Q: What does r2SCAN give for InAl4LiS4Se4 in P-42m?
A: The mixing enthalpy with respect to P-42m LiIn5S4Se4 and P-42m LiAl5S4Se4 is -9.124 meV atom⁻¹.

Task: estimate the SCAN+rVV10 result for In3Al2LiS4Se4 in P-4 (remark: doubtful: it includes the strain energy of another functional's geometry).
Answer: mixing enthalpy with respect to P-42m LiIn5S4Se4 and P-42m LiAl5S4Se4 -11.04 meV atom⁻¹